Calculated properties

* cubic Cu (space group Fm-3m), ruthenium atoms randomly occupying copper lattice sites, defect-to-lattice-site ratio 2.9:100: GGA-PBEsol density of states at the Fermi level 0.33 states/(eV atom)
* hexagonal Ru (space group P63/mmc), freestanding NW (wire axis ∥ [2-1-10], D = 1.21 nm), 23-atom repeat unit: PBEsol on rescaled r2SCAN geometries (remark: functionals differ widely on its moments; its moments gain little, and may vanish with more k-points) density of states at the Fermi level 1.22 states/(eV atom)
* Ir (space group Fm-3m), free-standing 0.95 nm thick (110) film, 7 atomic layers: PBEsol on rescaled r2SCAN geometries density of states at the Fermi level 1.34 states/(eV atom)
* cubic RuAl (space group Pm-3m), freestanding NW (wire axis ∥ [100], D = 0.95 nm), 16 atoms per unit cell, composition Al8Ru8: RPBE on rescaled r2SCAN geometries (remark: functionals differ widely on its moments) density of states at the Fermi level 1.17 states/(eV atom)